1. a-HfO2 with an OH site density of 6.7 sites/nm², (cyclopentadienyl)tris(dimethylamido)hafnium adsorbed on a full inhibitor layer of 1-octanethiol (bound by OctSH + OH* → C8H17S* + H2O; 4.2 per nm²), less one molecule per cell,, surface cell area 1.19 nm²: rev-vdW-DF2//r2SCAN+rVV10 (remark: not checked against measurements; one patch of a glass that a learned potential made) E_ads of the molecule (negative = bound) -0.77 eV